DFT results

r²SCAN predicts that CaTiN2(010) surface (Pmmn, #59) (terminated by CaTiN2 over CaTiN2, from the bulk band edges) has an ionization energy of 3.95 eV. r²SCAN predicts that Hf migration by the interstitial mechanism in YF3 (Pnma) (orthorhombic, charge +4) (remark: The lowest form's or the saddle's largest moves, in the smaller cell and then in HSE06, add up to over 0.8 Å, so HSE06's value is less sure) has a migration energy (E_m) parallel to [0 1 0] of 1.52 eV and an upper limit of the migration energy for three-dimensional diffusion of 1.88 eV. r²SCAN+rVV10 with HSE06 band edges gives a Cr_Ti center in ilmenite-type TiSnO3 (remark: further charges may be stable) an unpaired-electron count n_unp at a net charge of -1 of 3. r²SCAN gives the (001) surface of Ca5Zn2In (I4/mcm) (ending in half a plane of In over 2 Ca) a work function of 3.40 eV. r²SCAN+rVV10 with HSE06 band edges gives a Cs_i center in CsNaTe (P4/nmm, #129) a (+/0) thermodynamic transition level above the valence band edge of 2.84 eV and a (+/0) thermodynamic transition level below the conduction band edge of 0.06 eV. r²SCAN with HSE06 band edges gives a Ba_Rb center in RbYO2 (R-3m, #166) (in the growth environment that most promotes this defect) (remark: further charges may be stable) a defect formation energy ΔH_D,q (q = +1, E_F = E_V) of -2.78 eV. HSE gives Ag2CdSiTeS3(111) surface (Cm, #8) (terminated by S over Si, from the bulk band edges) an E_vac − E_CBM of 4.27 eV. r²SCAN gives the (100) surface of YBO2Se (Cmc21) (ending in YBO2Se over YBO2Se) a specific surface energy of 0.47 J m⁻².